DFT results

When CsCl-type RhIn (Pm-3m) is calculated with MS-PBEl, the density of states within about 0.4 eV of the Fermi energy is 0.505 states/eV per atom.

We ran DFT (r2SCAN) on orthorhombic InGaAl10Sb2As10 (Fmm2) and found that its electron effective mass is 0.32 mₑ.

We ran DFT (r2SCAN) on a (1 0 0) slab of orthorhombic ZrCuGa (Pnma) (6.5 Å thick film) and found that its work function is 4.59 eV.

When a (1 1 1) slab of cubic Fe2Rh6B (Fm-3m) (4.5 Å thick film) is calculated with PBEsol+DMFT, the theoretical bandgap energy is 0.00 eV.

We ran r2SCAN+rVV10 on a (11-20) slab of rhombohedral CuGaSn (R-3m) (10.7 Å thick film) (remark: doubtful) and found that its density of states within about 0.2 eV of the Fermi energy is 0.326 states/eV per atom.

When a neutral Al-on-Ni antisite in ScHf2NiCu2Al3 (Amm2) (36-atom cell) is calculated with MS-B86bl, the density of states within about 0.4 eV of the Fermi energy is 0.542 states/eV per atom.

When a neutral In-on-Bi antisite in Au3InSnBi (R3) (24-atom cell, from the pure elements) is calculated with hybrid DFT (HSE06) (remark: doubtful: it includes the strain energy of another functional's geometry), the E_form is -0.25 eV.

We ran r2SCAN+D3(BJ)-ATM on hexagonal Sr2Mg6Zn3 (P-62m) and found that its density of states within about 0.4 eV of the Fermi energy is 0.560 states/eV per atom.

We ran TPSS on monoclinic RhAsP (P21/c) and found that its theoretical bandgap energy is 0.59 eV.

When a (0 0 1) slab of tetragonal Ni5Cu4 (I4/mmm) (3.5 Å thick film) is calculated with HSE12s (remark: doubtful), the work function is 4.25 eV.

When a neutral Fe vacancy (next to 8 Fe) in Fe5Co2Ni (I4/mmm) (32-atom cell, from the pure elements) is calculated with DFT (PBEsol), the E_form is 1.74 eV.

When cubic Ca4CdAg3 (Im-3m) is calculated with DFT (PBEsol), the density of states within about 0.4 eV of the Fermi energy is 0.696 states/eV per atom, the Γ-point frequency of the computational cell's topmost phonon branch is 199.5 cm^-1 and the CaAg–CaCd mixing energy (Pm-3m endmembers as reference) is 14.51 meV/atom.

We ran hybrid DFT (HSE06) on the (10-11) surface of Fe3AlGe (R-3m) (4.2 Å film) and found that its net magnetization is 1.59 μB per atom.

When a (1 0 0) slab of tetragonal SmCoSb2 (P4/nmm) (4.3 Å thick film) is calculated with vdW-DF2 (remark: doubtful: it includes the strain energy of another functional's geometry), the surface energy σ is 0.44 J m⁻².

We ran DFT (r2SCAN) on a (11-20) slab of rhombohedral CdInSbS (R3m) (11.0 Å thick film) and found that its average nearest-neighbour interatomic distance is 2.594 angstrom, its vertical distance between the film's topmost and bottommost nuclei is 9.864 angstrom and its shortest interatomic distance d_min is 2.467 angstrom.

When hexagonal HfPdSb (P-62m) is calculated with N12, the atomic volume is 18.8 Å³/atom.

When orthorhombic MnNi5Zn6 (Immm) is calculated with DFT (r2SCAN), the longitudinal sound speed in the polycrystalline material is 5.214 km/s, the speed of sound (shear waves, polycrystal) is 2.647 km/s and the θD from elastic constants is 386.2 K.

When an As_Se center (site 2 of 3) in monoclinic Cs2P2MnSe6 (P21/c) (8.33% As-doped) is calculated with WC, the total magnetization of the cell is 9 Bohr magnetons and the max. atomic spin moment ms is 4.184 Bohr magnetons.

When Sc4SbTeSeS (P2/m) is calculated with DFT (PBEsol), the density of states within about 0.4 eV of the Fermi energy is 0.482 states/eV per atom, the Hill-averaged shear modulus GH is 48.65 GPa, the modulus of elasticity (Hill average) is 122.1 GPa, the Γ-point frequency of the computational cell's topmost phonon branch is 327.7 cm^-1, the Sc4SbTeSe2–Sc4SbTeS2 mixing energy (P2/m endmembers as reference) is -5.266 meV/atom and the Poisson's ratio (Hill) is 0.255.

We ran DFT (r2SCAN) on a (1 0 0) slab of tetragonal Fr2WOCl5 (I4mm) (7.1 Å thick film) and found that its average nearest-neighbour interatomic distance is 2.490 angstrom, its vertical distance between the film's topmost and bottommost nuclei is 6.723 angstrom and its shortest interatomic distance d_min is 1.704 angstrom.

When a (0 1 0) slab of monoclinic Zr2S3 (C2/m) (21.4 Å thick film) is calculated with hybrid DFT (HSE06), the density of states within about 0.2 eV of the Fermi energy is 0.286 states/eV per atom.

When a neutral W vacancy in TiTaWRu (P4mm) (32-atom cell) is calculated with DFT (r2SCAN), the density of states within about 0.4 eV of the Fermi energy is 0.649 states/eV per atom.

When a (100)-oriented slab of BaCdBiF (~9 Å thick, indexed on the ordered crystal's axes, outermost Bi replaced by P) is calculated with HISS, the E_vac − E_VBM is 2.70 eV.

When a Cd_Al center in monoclinic Ba2CaPt7Al2 (C2/m) (1 out of 6) is calculated with optB88-vdW, the density of states within about 0.4 eV of the Fermi energy is 0.410 states/eV per atom.